At the transition-state theory on rev-vdW-DF2//r²SCAN+rVV10 level, the reaction O-H* + Ru(tmm)(CO)3 → O-Ru(CO)3(tmm·H)* (Ru(tmm)(CO)3 = tricarbonyl(trimethylenemethane)ruthenium) at a full inhibitor layer of butanoic acid (bound by nPrCOOH + OH* → C4H7O2* + H2O; 3.4 per nm²) on a-SiO2 with a surface OH coverage of 4.1 per nm² (1.45 nm² supercell, gas pressure 10 Pa) (remark: not checked against measurements; an unconfirmed saddle; one patch of a glass that a learned potential made; the slab has a lower form; with estimated vibrations) shows a log10 of the rate constant from the adsorbed state in s⁻¹ at 250 °C of -6.1.